| formula | case | theory | remark | quadrupole coupling C_Q of ¹⁷O [MHz] |
|---|---|---|---|---|
| amorphous InGaZnO4 (cooled at 270 K/ps) | O atom (bonded to 3 In; 3.78 Å from the defect) at an O vacancy (charge 0; the missing O was bonded to 2 In and 1 Ga; nearest metals Ga at 1.7 Å, In at 2.0 Å, In at 2.5 Å, Zn at 2.9 Å and In at 3.0 Å) | LAK on r²SCAN geometries | such values missed their lab check; a learned potential made the glass | 4.26 |